[ωB97M-V/SMD//B3LYP-D4] the aqueous cleavage of the Si-C bond of Si(OH)3-CF3 (a cluster model of a low-k film, as made or after a plasma) by F⁻, 3 further explicit waters, etchant at 1 mol/L, associative path (remark: this method missed its lab check): contribution of the gas-phase electronic energy to Δ‡G at T = 25 °C = 50.0 kJ/mol, solvation contribution to the Gibbs free energy of activation (implicit solvent, 25 °C) = 22.8 kJ/mol, ZPE contribution to ΔG‡ at 25 °C = -5.8 kJ/mol, finite-temperature enthalpy correction to the Gibbs free energy barrier (without ZPVE) at 25 °C = -0.7 kJ/mol, −TΔS‡ at 25 °C = 1.4 kJ/mol
[ωB97M-V/SMD//B3LYP-D4] OH⁻-induced splitting of the Si–N bond of the water-solvated silicon nitride cluster SiF₃-N(SiH₃)₂, etchant 1 mol dm⁻³, 1 additional explicit solvent water, associative mechanism (remark: this method missed its lab check; with so few waters the barrier may be far off; ωB97M-V's Si-N barriers are far below those from measured etch rates): contribution of the gas-phase electronic energy to Δ‡G at T = 25 °C = 119.2 kJ/mol, solvation contribution to the Gibbs free energy of activation (implicit solvent, 25 °C) = -18.0 kJ/mol, ZPE contribution to ΔG‡ at 25 °C = -9.2 kJ/mol, finite-temperature enthalpy correction to the Gibbs free energy barrier (without ZPVE) at 25 °C = -3.7 kJ/mol, −TΔS‡ at 25 °C = 8.0 kJ/mol
[ωB97M-V/SMD//B3LYP-D4] water attack on cluster-modeled MoO₃ (MoO₂(OH)-OMoO₂OH) with Mo-O bond rupture in aqueous solution, hydrolytic cleavage in neat water with 2 additional explicit waters (remark: this method missed its lab check; the metal has fewer neighbors than in many solids, so may react far more easily than its film; the metal may hold too few waters; ωB97M-V's barriers on metals are below measured ones; forms with a further bridge, which can be much lower, were left out): contribution of the gas-phase electronic energy to Δ‡G at T = 25 °C = -11.8 kJ/mol, solvation contribution to the Gibbs free energy of activation (implicit solvent, 25 °C) = 49.8 kJ/mol, ZPE contribution to ΔG‡ at 25 °C = -1.7 kJ/mol, finite-temperature enthalpy correction to the Gibbs free energy barrier (without ZPVE) at 25 °C = -2.5 kJ/mol, −TΔS‡ at 25 °C = 4.1 kJ/mol
[ωB97M-V/SMD//B3LYP-D4] aqueous cleavage of the Si-Si bond of Si(OH)3-SiH2PH2 (a cluster model of phosphorus-doped silicon) by F⁻, 3 additional explicit water molecules, 1 M etchant, associative mechanism (remark: this method missed its lab check): contribution of the gas-phase electronic energy to Δ‡G at T = 25 °C = -141.9 kJ/mol, solvation contribution to the Gibbs free energy of activation (implicit solvent, 25 °C) = 121.8 kJ/mol, ZPE contribution to ΔG‡ at 25 °C = 7.7 kJ/mol, finite-temperature enthalpy correction to the Gibbs free energy barrier (without ZPVE) at 25 °C = -0.1 kJ/mol, −TΔS‡ at 25 °C = 52.9 kJ/mol
[ωB97M-V/SMD//B3LYP-D4] wet-chemical oxidation of silicon by an aqueous HCl/H₂O₂ mixture as modeled at the Si-Si bond of the SiH(OH)₂-SiH₃ cluster, stepwise oxidation mechanism, with 3 additional explicit waters, etchant as a preformed complex at 1 M (remark: this method missed its lab check): contribution of the gas-phase electronic energy to Δ‡G at T = 25 °C = 42.0 kJ/mol, solvation contribution to the Gibbs free energy of activation (implicit solvent, 25 °C) = -4.0 kJ/mol, ZPE contribution to ΔG‡ at 25 °C = 1.9 kJ/mol, finite-temperature enthalpy correction to the Gibbs free energy barrier (without ZPVE) at 25 °C = -1.6 kJ/mol, −TΔS‡ at 25 °C = 55.1 kJ/mol
[ωB97M-V/SMD//B3LYP-D4] aqueous H₃PO₄ etching of the Ge-O bond in a Ge(GeH₃)₃-OGeH₃ cluster modelling native germanium oxide, 3 additional explicit water molecules, 1 M etchant, associative mechanism (remark: this method missed its lab check): contribution of the gas-phase electronic energy to Δ‡G at T = 25 °C = 18.3 kJ/mol, solvation contribution to the Gibbs free energy of activation (implicit solvent, 25 °C) = -34.3 kJ/mol, ZPE contribution to ΔG‡ at 25 °C = 9.3 kJ/mol, finite-temperature enthalpy correction to the Gibbs free energy barrier (without ZPVE) at 25 °C = -0.3 kJ/mol, −TΔS‡ at 25 °C = 59.2 kJ/mol
[ωB97M-V/SMD//B3LYP-D4] Si–O bond cleavage in Si(OH)F₂-OSi(OH)₃ (SiO₂ cluster model) by HO₂⁻ in aqueous solution with the anion's O–O bond left intact, 3 additional explicit water molecules, 1 M etchant, associative mechanism (remark: this method missed its lab check): contribution of the gas-phase electronic energy to Δ‡G at T = 25 °C = 166.4 kJ/mol, solvation contribution to the Gibbs free energy of activation (implicit solvent, 25 °C) = -83.4 kJ/mol, ZPE contribution to ΔG‡ at 25 °C = -12.0 kJ/mol, finite-temperature enthalpy correction to the Gibbs free energy barrier (without ZPVE) at 25 °C = -5.9 kJ/mol, −TΔS‡ at 25 °C = 13.7 kJ/mol
[ωB97M-V/SMD//B3LYP-D4] aqueous-phase acidic Si–Cl hydrolysis with H₃O⁺ in a Si(SiH₃)₃–Cl cluster representing silicon after halogen etching, with 6 extra water molecules treated explicitly, 1 mol L⁻¹ etchant, direct pathway involving no adduct (remark: this method missed its lab check; probably too high, as the hydronium must stay beside the bond): contribution of the gas-phase electronic energy to Δ‡G at T = 25 °C = 151.8 kJ/mol, solvation contribution to the Gibbs free energy of activation (implicit solvent, 25 °C) = -160.8 kJ/mol, ZPE contribution to ΔG‡ at 25 °C = 1.5 kJ/mol, finite-temperature enthalpy correction to the Gibbs free energy barrier (without ZPVE) at 25 °C = -1.1 kJ/mol, −TΔS‡ at 25 °C = 56.0 kJ/mol